[DD-RSH-CAM] α-AlF3 (R-3c), lead-on-aluminum substitution (Pb_Al) (remark: this method missed its lab check on levels): emission FWHM at 300 K for hole capture in charge state 0 = 1.02 eV
[HSE] ordered Ga0.25Al0.75P (P-43m), gold-on-gallium substitution (Au_Ga), alloy with ordered site occupancies: emission FWHM at 300 K for hole capture in charge state -2 = 0.26 eV
[DD-RSH-CAM] Al4Sb3As (P-43m), Ge on Al's site, an ordered alloy (remark: a lower state may be missing; a charge may not be stable; this method missed its lab check on levels): emission FWHM at 300 K for hole capture in charge state 0 = 0.22 eV
[DD-RSH-CAM] B-Nb2O5 (C2/c), Pb on Nb's site (remark: a charge may not be stable; this method missed its lab check on levels): emission linewidth at 300 K for electron capture by the 0 charge state = 0.76 eV
[HSE] Al8SbAs7 (F-43m), Sn on Sb's site, an ordered alloy (remark: a lower state may be missing; not checked against measurements): emission linewidth at 300 K for electron capture by the 0 charge state = 0.32 eV
[DD-RSH-CAM] α-quartz germanium(IV) oxide, substitutional gadolinium on the germanium site (remark: this method missed its lab check on levels): emission linewidth at 300 K for electron capture by the 0 charge state = 0.81 eV
[HSE] ordered Ga0.75Al0.25P (P-43m), lithium-on-gallium substitution (Li_Ga), alloy with ordered site occupancies (remark: may be too deep): emission linewidth at 300 K for electron capture by the -1 charge state = 0.35 eV
[DD-RSH-CAM] zircon (ZrSiO4), boron-on-oxygen substitution (B_O) (remark: a charge may not be stable): emission FWHM at 300 K for hole capture in charge state +2 = 1.01 eV
[HSE] ordered In0.25Al0.75As (P-43m), gold-on-indium substitution (Au_In), alloy with ordered site occupancies: emission FWHM at 300 K for hole capture in charge state -2 = 0.24 eV
[HSE] ordered In0.5Al0.5P (P-4m2), carbon-on-aluminum substitution (C_Al) (remark: a charge may not be stable; this method missed its lab check on levels): emission FWHM at 300 K for hole capture in charge state 0 = 0.50 eV
[DD-RSH-CAM] cubic Dy2O3, niobium-on-dysprosium substitution (Nb_Dy), substitutional site 8a, coordination number 6 with O ligands, mean bond length at the site 2.28 Å: emission FWHM at 300 K for hole capture in charge state +1 = 0.73 eV
[HSE] ordered Sc0.125Al0.875N (Cm), bismuth-on-scandium substitution (Bi_Sc), alloy with ordered site occupancies: emission FWHM at 300 K for hole capture in charge state 0 = 0.62 eV
[HSE] ordered Mg0.5Zn0.5Se (P-4m2), zirconium-on-zinc substitution (Zr_Zn), alloy with ordered site occupancies: emission FWHM at 300 K for hole capture in charge state +1 = 0.35 eV
[HSE] ordered In0.25Al0.75P (P-43m), boron in an interstitial position (B_i), alloy with ordered site occupancies (remark: a lower state may be missing; a charge may not be stable; this method missed its lab check on levels): emission FWHM at 300 K for hole capture in charge state 0 = 0.24 eV